[r2SCAN+rVV10] tetragonal Sr5TeSe4 (I4/m, tetragonal): VB1–VB2 splitting = 0.00 eV
[r2SCAN+rVV10] trigonal CsLiTiCl6 (P312, trigonal): VB1–VB2 splitting = 0.00 eV
[r2SCAN+rVV10] rhombohedral Na2CeI6 (R-3, rhombohedral): VB1–VB2 splitting = 0.02 eV
[r2SCAN+rVV10] monoclinic K3PmTb2Se6 (C2/m, monoclinic): VB1–VB2 splitting = 0.00 eV
[r2SCAN+rVV10] monoclinic C10H10O2S2 (P21, monoclinic): VB1–VB2 splitting = 0.00 eV
[r²SCAN] cubic CdZrF6 (cadmium hexafluorozirconate) (Fm-3m, cubic): VB1–VB2 splitting = 0.00 eV
[r2SCAN+rVV10] cubic RbHgTlTe (F-43m, cubic): VB1–VB2 splitting = 0.76 eV
[r²SCAN] orthorhombic Mg3HgO4 (Pmn21, orthorhombic): VB1–VB2 splitting = 0.00 eV
[r²SCAN] rhombohedral GaSb3(PO4)6 (R3, rhombohedral): VB1–VB2 splitting = 0.00 eV
[r²SCAN] monoclinic Ba2SiS8O28 (P21/c, monoclinic): VB1–VB2 splitting = 0.00 eV
[r²SCAN] rhombohedral Na4Rh3IrS8 (R-3m, rhombohedral): VB1–VB2 splitting = 0.12 eV
[r2SCAN+rVV10] RbPaAs2 (R-3m): VB1–VB2 splitting = 0.16 eV